DFT results

[RPBE ΔSCF on r2SCAN+rVV10 geometries] (2×2)-O_hcp/Ru(0001) at θ_O = 0.25, surface Ru atom (bonded to 9 Ru, and to 2 C and Co of the adsorbate; 1.0 Å below the adsorbate-free surface's top heavy atom) beside reacted dicobalt hexacarbonyl tert-butylacetylene (split into C12H9Co2O6 (on O and Ru) and H (on Ru)), θ = 0.57 nm⁻² (remark: its lab check passed, but had no case like this; other products may be lower): Ru 3d5/2 core-level binding energy relative to EF (calibrated against one experimental peak) = 280.00 eV, Ru 3d5/2 relative binding energy (substrate line set to zero) = 0.00 eV